Calculated properties

| crystal | space group | system | functional | remark | result |
|---|---|---|---|---|---|
| PbCdSeTe | P1, No. 1 | Al-on-Pb substitution (AlPb) (next to 3 Se), site fraction 1/9 | rVV10 | - | lattice parameter along the a axis 4.554 Å; lattice parameter b 10.21 Å; lattice parameter c 9.986 Å; avg. dopant–NN distance (3 neighbors) 2.381 Å; relative change in volume per atom 1.155 % |
| Mg2Y4MnCrB2 | I4/mmm | - | MACE-MPA-0 (machine-learned potential) | - | ΔH_f 0.01 eV/atom |
| CuAu-type NiPt | - | vanadium-on-Ni substitution, site fraction 1/16 | r2SCAN | doubtful | average DOS within approximately ±0.4 eV of the Fermi level 1.020 states/eV per atom; degree of spin polarisation around E_F -58.83 %; total spin magnetic moment of the cell 17.48 μ_B; highest spin magnetic moment among all atomic sites 1.143 μ_B |
| Rh5Ni | P4/mmm, No. 123 | (110) surface, thickness t = 5.7 Å | r2SCAN | - | workfunction 4.94 eV |
| ThAu2In | - | (110) film, about 12 Å thick | HSEsol | - | workfunction 4.10 eV |
| FeAlO4 | I41md, No. 109 | (100) surface, thickness t = 9.3 Å | PBEsol | not the ground state | net magnetization 0.45 Bohr magnetons per atom |
| K2TeBr4I2 | C2/m, No. 12 | (001) surface, thickness t = 6.4 Å | HISS | - | theoretical band-gap energy 2.94 eV |
| Ba2MgB2S6 | C2/m, No. 12 | (100) surface, thickness t = 9.9 Å | rSCAN | - | theoretical smallest direct gap 2.144 eV |
| BaCa2Ni3Sn3Ge6 | Fmm2 | - | r2SCAN | - | average DOS within approximately ±0.4 eV of the Fermi level 0.374 states/eV per atom; mixing energy relative to BaNiSnGe2 and CaNiSnGe2 in the I4mm structure 5.758 meV per atom |
| SrPd4Al8 | C2/m, No. 12 | Pt-on-Pd substitution (PtPd), site fraction 1/8 | HSE06 | - | substitution energy -0.47 eV |
| ZrCoGe | Pnma, No. 62 | (001) surface, thickness t = 14.3 Å | HSE06 | - | workfunction 3.39 eV |
| YMn2O6 | P-31m, No. 162 | vanadium-on-Mn substitution, site fraction 1/6 | PBEsol | - | average DOS within approximately ±0.4 eV of the Fermi level 0.346 states/eV per atom; degree of spin polarisation around E_F 99.92 %; total spin magnetic moment of the cell 13 μ_B; highest spin magnetic moment among all atomic sites 2.253 μ_B |